Calculations on Gd4C2NF (R-3m, no. 166) with DFT (r2SCAN) (remark: the magnetic order is undecided) yield a net moment of 3.50 μB per atom.
With DFT (PBE), we obtain for Ru3NbB (Pm-3m, no. 221) a net moment of 0.00 μB per atom.
With DFT (r2SCAN), we obtain for VAcO4 (I41/a, no. 88) a net moment of 0.00 μB per atom.
With DFT (r2SCAN), we obtain for Be2EuGe2 (P4/nmm, no. 129) a net moment of 1.36 μB per atom.